We ran DFT (r2SCAN) on Zr3NiPdAuZn3 (No. 174) and found that its resistivity times mean free path along worst axis is 32.6 ×10⁻¹⁶ Ω m².
We ran DFT (r2SCAN) on Ti3NbGa2 (P4/mmm) and found that its resistivity times mean free path along worst axis is 43.2 ×10⁻¹⁶ Ω m² and its spin polarisation of current is -3 %.